crystal & system & theory & remark & result \\
\hline
Na substituting for Ti in amorphous TiB$_2$ & avg. over sites & r²SCAN & not checked against measurements; a learned potential made the glass; some hops end in hardly any well; sites were chosen for an easy hop of the host's atom & E$_m$ into a neighbouring V_Ti 0.64 eV; vacancy-assisted diffusion activation energy measured from the Ti self-diffusion value (difference of migration barriers, less the binding to the vacancy) -1.29 eV \\
La substituting for Ti in amorphous TiB$_2$ & avg. over sites & r²SCAN & not checked against measurements; a learned potential made the glass; sites were chosen for an easy hop of the host's atom & E$_m$ into a neighbouring V_Ti 0.68 eV \\